With r²SCAN, we obtain for an H atom (neighbours Ga at 1.56 Å (which has 3 O); nearest O at 2.76 and 2.79 Å) at an O vacancy holding one H (charge 0; as H on metal; the missing O was bonded to 1 In, 1 Ga and 2 Zn; nearest metals Ga at 1.9 Å, Zn at 2.4 Å, Zn at 2.5 Å, In at 2.9 Å and Ga at 3.4 Å) in non-crystalline InGaZnO4 formed by cooling at 270 kelvin per picosecond (remark: not checked against measurements; a learned potential made the glass; this form is never the stable one in HSE06) a ¹H Fermi contact hyperfine coupling of 5.4 MHz, a principal value of A(¹H) with the smallest magnitude of 3.9 MHz, an intermediate-magnitude principal value of the ¹H hyperfine tensor of 4.0 MHz and an A_max(¹H) (hyperfine principal value of largest magnitude) of 8.1 MHz.